cubic tantalum [Im-3m], kink in the [001]-oriented step on the (110) surface, calculated on vicinal (10 5 -1) with 7.0 Å wide terraces and a kink–kink distance of 8.2 Å, no reconstruction; PBEsol; reduction in kink energy due to relaxation: 23 meV; number of missing neighbors within 3.41 Å per kink, in excess of those of the straight step: 1